Calculated properties

NiAs-type MoN [P63/mmc] (+3% uniaxial strain along [11-20], other dimensions held) was studied in GGA-PBEsol, where its density of electronic states g(E) within roughly 0.2 eV on either side of the Fermi level equals 0.482 states/eV per atom, its Fermi-surface average of v<sub>F</sub> equals 6.714 10⁵ m/s and its σ<sub>uniaxial</sub> (tensile > 0) equals 16.98 GPa.

ScMn<sub>2</sub>AlAs [No. 107] was studied in GGA-PBEsol, where its ρ equals 5.587 g/cm³, its mean nearest-neighbor separation equals 2.492 Å, its cell parameter a equals 3.762 Å, its c equals 10.78 Å and its average distance from the Sc site to its 16 nearest neighbors equals 3.107 Å.